Computed values

cubic gallium monoarsenide, vacancy–Si complex (Va_Ga–Si_Ga), charge -1, spin 1/2, about C1 symmetry, nucleus: As with 4 Ga at 2.45 to 2.47 Å, 4.09 Å from the atom with the most spin
functional: DD-PBE0 on HSE06 geometries
remark: the isotropic part lacks core polarization
⁷⁵As isotropic hyperfine coupling constant a_iso: 13.8 MHz
axial component T of the As-75 hyperfine tensor (A∥ = a_iso + 2T): 13.4 MHz